DFT results

- ScMnAsO in No. 129, UUDD spin arrangement: GGA-PBEsol lattice parameter a 3.700 angstrom, unit cell dimension c 8.146 angstrom, density 5.684 g/cc, mean nearest-neighbor separation 2.217 angstrom
- CoPdNi2Si4 in No. 6, ε_biax = -1.5% in the (001) plane: GGA-PBEsol mean atomic volume 12.2 Å^3/atom
- TaNbPd in P4/nmm, -1.5% biaxial strain in the (001) plane: PET-OMat-S (machine-learned potential) mean atomic volume 17.0 Å^3/atom
- YScTi2V2Ir4 in No. 21, ε_biax = -4.5% in the (001) plane: HSE electronic density of states near the Fermi level (within about 0.2 eV) 0.404 states/eV per atom, E_strain 62.85 meV/atom, mean biaxial stress (tension positive) -12.65 GPa
- GeSnC in No. 109: HSE mean atomic volume 18.3 Å^3/atom
- InAl4N4As in I-4: GGA-PBEsol me* 0.20 m_e
- InGa3Al2N6 in No. 21: RS-DDH calculated band gap 3.17 eV
- C14H24Pb2 in No. 12: PET-MAD-S 1.6+D3(BJ) (machine-learned potential) mean atomic volume 11.1 Å^3/atom
- In3B3N4P2 in No. 38, at a pressure of 15 GPa: r2SCAN+D3(BJ) longest center-to-vertex distance in the N coordination polyhedron 1.566 angstrom, change in cell volume -19.81 %
- InGaAl3Sb5 in No. 160, ε_biax = +3% in the (0001) plane: GGA-PBEsol E_strain 17.51 meV/atom, mean biaxial stress (tension positive) 2.930 GPa
- BaCaNH in No. 186, uniaxial strain ε = +1.2% along [0001]: GGA-PBEsol mean atomic volume 18.9 Å^3/atom
- GaAl2Sb3 in No. 186: r²SCAN enthalpy of formation -0.23 eV per atom